We ran optB86b-vdW on r2SCAN geometries on K migration by the vacancy mechanism in WSi2 (I4/mmm) (on Si's site, paired with a vacancy of Si) (remark: not checked against measurements; activation energies built on it missed their lab check) and found that its migration energy in the (001) plane is 1.39 eV, its upper limit on the migration energy for diffusion in all three dimensions is 2.10 eV and its energy of the highest solute–vacancy exchange transition state above the lowest-energy solute–vacancy pair is 0.34 eV.